Calculated properties

rhombohedral perovskite LaAlO$_3$, $\mathrm{H_{i}}$, charge -1, Ci symmetry, local vibrational mode: the 2nd highest of 3 / PBEsol at r2SCAN's lattice / harmonic wavenumber (80-site cell, one k-point): 1042 cm-1
orthorhombic Hf$_{0.5}$Zr$_{0.5}$O$_2$(100) slab supported on non-crystalline Al$_2$O$_3$, O atom (bonded to 1 Al at 1.76 Å, 1 Hf at 2.09 Å and 1 Zr at 2.12 Å; 5.1 Å from the defect's centre; 0.1 Å into the orthorhombic Hf0.5Zr0.5O2 from the interface) at interstitial O (charge 0; 4.1 Å into the amorphous Al2O3 from the interface) in a stack / PBEsol ΔSCF on HSE06 geometries (remark: atoms' shifts narrowly missed their lab check; one small model of the interface; the alloy is an ordered stand-in; a lower structure may be missing) / core-level O 1s binding-energy shift (relative to the mean line inside the orthorhombic Hf0.5Zr0.5O2 without the defect): 0.05 eV / initial-state part of the O 1s shift (relative to the mean line inside the orthorhombic Hf0.5Zr0.5O2 without the defect): -0.39 eV / final-state (screening) part of the O 1s shift (relative to the mean line inside the orthorhombic Hf0.5Zr0.5O2 without the defect): 0.44 eV
amorphous InGaZnO4 with 6.9 OH per nm², surface O atom (bonded to H and Ga, and to W of the adsorbate; donating an H bond to O; 1.4 Å below the adsorbate-free surface's top heavy atom) beside the adsorbed product of the step O-W(NtBu)2(NMe2)* + H2O → O-W(NtBu)2(OH)* + HNMe2 (earlier: W(NtBu)2(NMe2)2 binds at O-H and loses NMe2 as HNMe2), coverage 0.86 per nm² / r2SCAN ΔSCF on r2SCAN+rVV10 geometries (remark: its lab check passed, but had no case like this; one small patch, and a learned potential made the glass; the surface is metastable, as it has a lower form; the product may have lower forms) / core-level O 1s binding energy (from the vacuum level of the adsorbate-free surface, calibrated to one measured line): 535.85 eV / core-level O 1s binding-energy shift (relative to the substrate's own line): 1.30 eV / initial-state part of the O 1s shift (relative to the substrate's own line): 0.33 eV / final-state (screening) part of the O 1s shift (relative to the substrate's own line): 0.97 eV
bare Ir(111) slab, N atom (bonded to 2 C and Ta) of intact adsorbed Ta(NtBu)(NEt2)3, surface concentration Γ = 0.63 nm⁻² / PBEsol ΔSCF on r2SCAN+rVV10 geometries (remark: not checked against measurements) / core-level N 1s binding-energy shift (relative to N bonded to 2 C and Ta in gaseous Ta(NtBu)(NEt2)3, after adding the adsorbate-free surface's work function): 0.59 eV
4H-SiC, $\mathrm{Mg_{Si}}$-$\mathrm{Be_{Si}}$ pair, 4H polytype, charge 0, spin 1, on the hexagonal site of Si and the hexagonal site of Si, about C1 symmetry, nucleus: Be with 3 C at 1.79 to 1.82 Å, part of the defect, 3.6 Å from the atom with the most spin / HSE06 (remark: may be spin-contaminated) / isotropic ⁹Be hyperfine coupling a: -0.53 MHz / axial ⁹Be hyperfine coupling b (A∥ = a + 2b): 0.55 MHz / quadrupole coupling eQVzz/h of ⁹Be: 1.47 MHz / field-gradient asymmetry η: 0.11 / net spin on the atom (in its Voronoi cell): -0.031 electrons / net p spin on the atom (in its PAW sphere): -0.014 electrons
thermal ALD of Cu on Cu(111) with an Cu(dmap)2 half-cycle followed by a H$_2$ half-cycle, doses: 10 Pa for 2 s then 100 Pa for 10 s, with 5 s purges, dmap: 1-dimethylamino-2-propoxide / a mean-field microkinetic model on r2SCAN+rVV10//rev-vdW-DF2 (worse than guessing on published processes) (remark: this model missed its lab check; deposition by the precursor itself is probably false at low temperatures; the precursor already loosens a ligand as it lands; the model has no sink for the precursor's carbon, so any that stays limits growth; unlimited, CVD-like growth from an endless supply of gas, with solid C favoured) / net Cu growth per cycle (400 °C): 120000 atoms/nm²
an extra Pt atom in hydrogenated amorphous silicon nitride (SiN:H) with 20% H, Fermi level at mid-gap / HSE06 on r2SCAN geometries (remark: not checked against measurements; the glass is a bond-switching model) / most stable charge state: 0.00 e
Zn_4/ML-MoTe$_2$ (ML = monolayer), most favorable adsorption geometry found, cluster unreacted with the surface / r2SCAN+rVV10 (remark: this method missed its lab check) / binding energy per atom against isolated adatoms (positive if bound): 0.31 eV / energy to detach one atom as an isolated adatom: 0.40 eV / energy per atom relative to the bulk metal: 1.17 eV / binding energy per atom against free atoms (positive if bound): 0.52 eV / energy to split into adsorbed clusters of 2 and 2 atoms: 0.77 eV
SiH$_3$N(CH$_3$)$_2$(ads) → N(CH$_3$)$_2$(ads) + SiH$_3$(ads) on TaSi$_2$(10-12) (Si termination, Cl precoverage 7.9 nm⁻²), surface cell area 1.53 nm² / rev-vdW-DF2 (remark: the layer has a lower arrangement that the search missed; the surface itself rearranges; the layer rearranges into a higher form than its reference, and a lower one may exist; may include a further rebuilding of the surface) / N-Si distance in the transition state (breaking bond): 2.68 Å / magnitude of the transition state's imaginary frequency (rigid slab): 139 cm-1 / net Bader charge on the adsorbate in the transition state: -0.99 e / zero-point correction to the forward barrier: -0.09 eV
amorphous In-Ga-Zn oxide (In:Ga:Zn = 1:3:2), O atom (bonded to 2 Ga and 1 Zn; 2.80 Å from the defect) at interstitial H (charge +1; as a hydroxyl; nearest metals Ga at 2.3 Å, Zn at 2.4 Å, Zn at 2.4 Å, Ga at 2.7 Å and Zn at 2.7 Å) / LAK on r2SCAN geometries (remark: such values missed their lab check; a learned potential made the glass) / quadrupole coupling C_Q of ¹⁷O: 5.93 MHz
wurtzite GaN (P63mc), Ge on Ga's site next to Li on Ga's site, net spin 1 μB at charge 0 and 0 μB at charge -1 / HSE06 (remark: the carrier changes its orbital on the way; from an extrapolated curve; such barriers missed their lab check, and real ones can be far lower) / classical capture barrier from the configuration-coordinate curves (hole capture at charge -1): 0.01 eV
oxygen interstitial defect in amorphous In-Ga-Zn oxide of metal composition In:Ga:Zn = 1:1:2, where, in charge state 0, a peroxide bond joins an O lying 1.97 and 2.05 Å from two Ga atoms to an O lying 1.92 Å from Ga and 1.95 Å from Zn / DD-PBE0 (remark: a learned potential made the glass; not checked against measurements, and a related check on crystals missed; one site in one model; includes a lasting rearrangement of the glass) / transition level below conduction band (0/-2): 1.31 eV
a single Ir adatom on monolayer h-BN / r2SCAN+rVV10 (remark: this method missed its lab check on metal adatoms; functionals disagree on its spin) / adsorption energy from the free atom (negative if bound): -1.061 eV
low-cristobalite SiO$_2$(101) (single-silanol coverage: 4.9 nm⁻²), band of the Si-O stretch of OH bonded to Si (mixed with the bend of OH bonded to Si; motion of the slab's own bonds; the lower in wavenumber of 2 such; one mode per cell) at the reacting site after the step O-H* + Hf(MeCp)2Me(OMe) → O-Hf(MeCp)2Me* + MeOH, cell area 1.6 nm² / PBEsol (remark: such values missed their lab check in r2SCAN+rVV10; the product may have lower forms) / harmonic wavenumber: 912 cm-1
bare NiSi(010), in the setting Pnma, whose b is the shortest axis, surface Ni atom (bonded to 4 Si, and to C and Pt of the adsorbate; 0.3 Å above the adsorbate-free surface's top heavy atom) beside reacted Pt(MeCp)Me3 (split into C2H6Pt (on Ni and Si), C6H7 (on Ni and Si) and CH3 (on Si)), coverage 0.89 per nm² / RPBE ΔSCF on r2SCAN+rVV10 geometries (remark: its lab check passed, but had no case like this; the thin slab distorts; the surface is metastable, as it has a lower form; other products may be lower) / core-level Ni 2p3/2 binding-energy shift (relative to the substrate's own line): -0.84 eV
hydrogen-passivated Si$_{0.5}$Ge$_{0.5}$(100)-2×1 surface with a single H bonded to every dimer atom, etch step H2O2(g) → H2O (near the surface, with no covalent bond to it) + O (on the site's neighbour Si and a further Si), with the surface's Si-Si parted (the first reaction of H2O2 near the Ge-Si back bond of (*Ge)(*Si)(*SiH)GeH), near the site: one Si that starts bonded to Si at 2.34, Si at 2.36, Si at 2.39 and Ge at 2.40 Å, 1.22 nm² cell / HSE06-D3(BJ)//r2SCAN+rVV10 with a ωB97M-V cluster correction (remark: r2SCAN+rVV10 missed its lab check on barriers; another bond may react more easily; one random arrangement of the alloy) / activation barrier (from the adsorbed state): 1.34 eV / transition-state energy (relative to the separated reactants): 1.07 eV / reverse barrier: 6.13 eV / overall barrier (largest rise from any state to a later one): 1.34 eV